According to LDA, Ti₂Si in I4/mcm has a volume of 14.7 Å³ per atom.

According to SevenNet-0 (machine-learned potential), Y₃Ni₂AgAl₃ in P6̄2m has a volume of 19.2 Å³ per atom.

According to PET-OMat-S (machine-learned potential), V₄W in R3̄m (at a pressure of 3 GPa) has a volume of 13.8 Å³ per atom.

According to r²SCAN, TaWCo₃Al₃ in Pmm2 (remark: doubtful) has a volume of 13.6 Å³ per atom.